Simulation summary

At the hybrid DFT (HSE06) level, Zn_Al defect near the interface between amorphous Al2O3 and the amorphous InGaZn4O7 beneath it (1.9 Å from interface 2 in a-Al2O3, coordinated by 5 O) (remark: one site in one model; the glass itself may hold the carrier; involves a charge at which the stack's own anions bond to each other; not converged with the cell's size; this method missed its lab check) shows a (+1/-1) charge transition level above the VBM of amorphous InGaZn4O7 of 0.97 eV, an E_CBM(a-InGaZn4O7) − ε(+1/-1) of 1.51 eV, a (+1/-1) charge transition level above the VBM of amorphous Al2O3 of 0.96 eV and an E_CBM(a-Al2O3) − ε(+1/-1) of 4.48 eV.
At the TASK level, Ga_Hf defect near the interface between amorphous HfO2 and the amorphous InGaZn4O7 beneath it (0.4 Å from interface 2 in a-HfO2, coordinated by 7 O) (remark: one site in one model; a metastable level in HSE06; involves a charge at which the stack's own anions bond to each other; the same calculation in HSE06 missed its lab check) shows a (+1/0) charge transition level above the VBM of amorphous InGaZn4O7 of 0.93 eV.